First-principles data

* amorphous In-Zn-O with In:Zn = 2:1, O atom (neighbours In at 2.07 Å (which has 5 O), In at 2.13 Å (5 O), In at 2.17 Å (5 O), In at 2.42 Å (6 O); 3.99 Å from the defect) at an O vacancy (charge +2; the missing O was bonded to 2 In and 1 Zn; nearest metals Zn at 1.5 Å, In at 2.1 Å, Zn at 2.7 Å, In at 2.9 Å and Zn at 3.1 Å): r²SCAN with half a core hole (remark: such values missed their lab check; a learned potential made the glass) oxygen K-edge absorption threshold shift ΔE relative to the same atom in the absence of the defect -0.48 eV, shift in the center of gravity of the O K-edge absorption relative to the same atom without the defect -0.27 eV
* amorphous In-Ga-Zn oxide (In:Ga:Zn = 5:1:6), O atom (of a hydroxyl; neighbours Zn at 2.01 Å (which has 4 O), Zn at 2.08 Å (4 O), Zn at 2.14 Å (5 O); H at 0.974 Å; 0.97 Å from the defect) at interstitial H (charge +1; as a hydroxyl; nearest metals Zn at 2.5 Å, Zn at 2.5 Å, Zn at 2.5 Å, Zn at 2.6 Å and Zn at 2.8 Å): r²SCAN with half a core hole (remark: such values missed their lab check; a learned potential made the glass; includes a lasting rearrangement of the glass) oxygen K-edge absorption threshold shift ΔE relative to the same atom in the absence of the defect 2.35 eV, shift in the center of gravity of the O K-edge absorption relative to the same atom without the defect 1.40 eV
* amorphous Ga-Zn-O with Ga:Zn = 1:5, O atom (neighbours Ga at 1.81 Å (which has 4 O), Zn at 1.95 Å (4 O), Zn at 1.95 Å (4 O); 3.22 Å from the defect) at an O vacancy (charge 0; the missing O was bonded to 1 Ga and 3 Zn; nearest metals Zn at 1.4 Å, Zn at 1.8 Å, Zn at 1.9 Å, Ga at 3.0 Å and Zn at 3.4 Å): r²SCAN with a full core hole (remark: such values missed their lab check; a learned potential made the glass; includes a lasting rearrangement of the glass) oxygen K-edge absorption threshold shift ΔE relative to the same atom in the absence of the defect -0.48 eV, shift in the center of gravity of the O K-edge absorption relative to the same atom without the defect -0.08 eV
* a-In–Ga–Zn–O with cation ratio In:Ga:Zn = 4:1:1, O atom (neighbours Ga at 1.88 Å (which has 4 O), Ga at 1.96 Å (4 O), Zn at 2.15 Å (3 O), In at 2.16 Å (5 O); 2.33 Å from the defect) at an O vacancy (charge 0; the missing O was bonded to 2 In, 1 Ga and 1 Zn; nearest metals Zn at 1.7 Å, Ga at 2.0 Å, In at 2.4 Å, In at 2.6 Å and Ga at 3.2 Å): LAK with a full core hole on r²SCAN geometries (remark: such values missed their lab check; a learned potential made the glass) oxygen K-edge absorption threshold shift ΔE relative to the same atom in the absence of the defect -0.37 eV, shift in the center of gravity of the O K-edge absorption relative to the same atom without the defect -0.22 eV
* amorphous In-Ga-O with In:Ga = 1:2, O atom (neighbours Ga at 1.88 Å (which has 4 O), Ga at 1.88 Å (5 O), In at 2.20 Å (5 O); 2.26 Å from the defect) at an O vacancy (charge +2; the missing O was bonded to 2 In and 2 Ga; nearest metals In at 2.0 Å, Ga at 2.3 Å, Ga at 2.4 Å, In at 2.5 Å and In at 3.5 Å): LAK with a full core hole on r²SCAN geometries (remark: such values missed their lab check; a learned potential made the glass) oxygen K-edge absorption threshold shift ΔE relative to the same atom in the absence of the defect -0.29 eV, shift in the center of gravity of the O K-edge absorption relative to the same atom without the defect 0.20 eV
* amorphous In-Zn oxide (In:Zn = 5:1), O atom (neighbours Zn at 1.99 Å (which has 4 O), In at 2.11 Å (6 O), In at 2.12 Å (5 O); 3.23 Å from the defect) at an O vacancy (charge 0; the missing O was bonded to 3 In and 1 Zn; nearest metals In at 2.0 Å, In at 2.2 Å, In at 2.5 Å, Zn at 3.3 Å and In at 3.5 Å): r²SCAN with a full core hole (remark: such values missed their lab check; a learned potential made the glass; it may ionize in a larger cell) oxygen K-edge absorption threshold shift ΔE relative to the same atom in the absence of the defect -0.35 eV, shift in the center of gravity of the O K-edge absorption relative to the same atom without the defect 0.29 eV
* a-In–Ga–Zn–O with cation ratio In:Ga:Zn = 3:2:1, hydroxyl's O at interstitial H (charge +1): r²SCAN with half a core hole (remark: such values missed their lab check; a learned potential made the glass; some sites include a lasting rearrangement of the glass) O K-edge XANES onset energy shift with respect to the same atom in the defect-free host, averaged over the 8 sites where the absorber is bonded to 2 In and 1 Ga 2.15 eV, O K-edge XANES onset energy shift with respect to the same atom in the defect-free host, averaged over the 4 sites where the absorber is bonded to 2 In and 1 Zn 1.88 eV, O K-edge XANES onset energy shift with respect to the same atom in the defect-free host, averaged over the 5 sites where the absorber is bonded to 1 In and 1 Ga 1.91 eV, first-moment (centroid) shift ΔE of the O K-edge absorption versus the same atom in the defect-free host, mean for 32 sites 1.37 eV, shift in the center of gravity of the O K-edge absorption spectrum relative to the same atom in the defect-free structure, lowest value among 32 sites 0.80 eV, shift of the intensity-weighted mean energy of the oxygen K-edge absorption from the same atom's defect-free value, maximum over 32 sites 1.94 eV
* In2O3 with an amorphous structure, O atom (of a hydroxyl; neighbours In at 2.17 Å (which has 6 O), In at 2.21 Å (5 O), In at 2.38 Å (6 O); H at 0.971 Å; 0.97 Å from the defect) at interstitial H (charge +1; as a hydroxyl; nearest metals In at 2.7 Å, In at 2.7 Å, In at 2.7 Å, In at 3.2 Å and In at 3.8 Å): r²SCAN with half a core hole (remark: such values missed their lab check; a learned potential made the glass; the structure isn't a minimum in HSE06) oxygen K-edge absorption threshold shift ΔE relative to the same atom in the absence of the defect 2.72 eV, shift in the center of gravity of the O K-edge absorption relative to the same atom without the defect 1.51 eV
* amorphous In-Ga-Zn oxide (In:Ga:Zn = 2:1:3), O atom (neighbours Zn at 1.98 Å (which has 4 O), Zn at 1.98 Å (4 O), Zn at 2.09 Å (4 O), In at 2.10 Å (5 O); 2.54 Å from the defect) at an O vacancy (charge +2; the missing O was bonded to 1 In, 1 Ga and 2 Zn; nearest metals Zn at 2.1 Å, Zn at 2.3 Å, In at 2.4 Å, Ga at 2.4 Å and Zn at 3.3 Å): r²SCAN with a full core hole (remark: such values missed their lab check; a learned potential made the glass) oxygen K-edge absorption threshold shift ΔE relative to the same atom in the absence of the defect -0.23 eV, shift in the center of gravity of the O K-edge absorption relative to the same atom without the defect 0.06 eV
* amorphous In-Zn-O with In:Zn = 1:2, O atom (neighbours Zn at 1.89 Å (which has 3 O), Zn at 2.07 Å (4 O), In at 2.29 Å (6 O), In at 2.32 Å (5 O); 2.3 Å from the defect) at an O vacancy (charge 0; the missing O was bonded to 5 Zn; nearest metals Zn at 1.7 Å, Zn at 1.8 Å, Zn at 2.0 Å, Zn at 2.1 Å and Zn at 2.5 Å): LAK with a full core hole on r²SCAN geometries (remark: such values missed their lab check; a learned potential made the glass; it may ionize in a larger cell) oxygen K-edge absorption threshold shift ΔE relative to the same atom in the absence of the defect -0.17 eV, shift in the center of gravity of the O K-edge absorption relative to the same atom without the defect 0.00 eV
* amorphous In-Ga-O with In:Ga = 1:5, O atom (of a hydroxyl; neighbours Ga at 1.91 Å (which has 4 O), Ga at 1.97 Å (5 O); H at 0.999 Å; 1.0 Å from the defect) at interstitial H (charge +1; as a hydroxyl; nearest metals Ga at 2.3 Å, Ga at 2.4 Å, Ga at 2.5 Å, In at 3.1 Å and In at 3.2 Å): r²SCAN with a full core hole (remark: such values missed their lab check; a learned potential made the glass) oxygen K-edge absorption threshold shift ΔE relative to the same atom in the absence of the defect 1.99 eV, shift in the center of gravity of the O K-edge absorption relative to the same atom without the defect 1.16 eV
* amorphous In-Ga-Zn oxide (In:Ga:Zn = 2:1:1), O atom (neighbours Ga at 1.82 Å (which has 4 O), In at 2.25 Å (6 O), In at 2.31 Å (6 O), In at 2.39 Å (6 O); 2.19 Å from the defect) at an O vacancy (charge +2; the missing O was bonded to 2 In and 1 Ga; nearest metals In at 2.0 Å, In at 2.3 Å, Ga at 2.5 Å, In at 3.1 Å and In at 3.4 Å): r²SCAN with a full core hole (remark: such values missed their lab check; a learned potential made the glass; includes a lasting rearrangement of the glass) oxygen K-edge absorption threshold shift ΔE relative to the same atom in the absence of the defect 0.00 eV, shift in the center of gravity of the O K-edge absorption relative to the same atom without the defect -0.47 eV
* amorphous Ga-Zn oxide (Ga:Zn = 1:2), O atom (neighbours Ga at 1.86 Å (which has 4 O), Zn at 1.97 Å (4 O), Zn at 2.01 Å (4 O), Zn at 2.34 Å (4 O); 1.54 Å from the defect) at an O vacancy (charge +2; the missing O was bonded to 2 Ga and 2 Zn; nearest metals Zn at 1.6 Å, Zn at 2.1 Å, Ga at 2.4 Å, Ga at 2.9 Å and Zn at 3.1 Å): r²SCAN with half a core hole (remark: such values missed their lab check; a learned potential made the glass; includes a lasting rearrangement of the glass) oxygen K-edge absorption threshold shift ΔE relative to the same atom in the absence of the defect 0.64 eV, shift in the center of gravity of the O K-edge absorption relative to the same atom without the defect -0.19 eV
* a-InGaZnO4 obtained at a quenching rate of 270 K ps⁻¹, O atom (neighbours Ga at 1.85 Å (which has 4 O), Ga at 1.95 Å (5 O), Zn at 2.10 Å (4 O), In at 2.24 Å (5 O); 2.92 Å from the defect) at an O vacancy (charge +2; the missing O was bonded to 2 In and 1 Ga; nearest metals In at 2.6 Å, In at 2.6 Å, Zn at 2.8 Å, In at 2.9 Å and Ga at 3.1 Å): r²SCAN with half a core hole (remark: such values missed their lab check; a learned potential made the glass) oxygen K-edge absorption threshold shift ΔE relative to the same atom in the absence of the defect 0.42 eV, shift in the center of gravity of the O K-edge absorption relative to the same atom without the defect 0.48 eV
* amorphous Ga-Zn-O with Ga:Zn = 1:1, O atom (neighbours Ga at 1.86 Å (which has 4 O), Ga at 1.88 Å (4 O), Zn at 2.04 Å (4 O); 3.5 Å from the defect) at an O vacancy (charge 0; the missing O was bonded to 2 Ga and 1 Zn; nearest metals Ga at 1.2 Å, Ga at 1.7 Å, Zn at 2.7 Å, Ga at 3.1 Å and Zn at 3.3 Å): r²SCAN with half a core hole (remark: such values missed their lab check; a learned potential made the glass) oxygen K-edge absorption threshold shift ΔE relative to the same atom in the absence of the defect -0.70 eV, shift in the center of gravity of the O K-edge absorption relative to the same atom without the defect -0.11 eV
* a-In–Ga–Zn–O with cation ratio In:Ga:Zn = 1:3:2, O atom (neighbours Ga at 1.87 Å (which has 4 O), Zn at 2.13 Å (5 O), Ga at 2.19 Å (5 O), In at 2.26 Å (6 O); 2.6 Å from the defect) at an O vacancy (charge +2; the missing O was bonded to 1 In and 2 Ga; nearest metals In at 2.2 Å, Ga at 2.4 Å, Ga at 2.8 Å, Ga at 2.9 Å and Zn at 3.0 Å): LAK with a full core hole on r²SCAN geometries (remark: such values missed their lab check; a learned potential made the glass) oxygen K-edge absorption threshold shift ΔE relative to the same atom in the absence of the defect 0.10 eV, shift in the center of gravity of the O K-edge absorption relative to the same atom without the defect -0.26 eV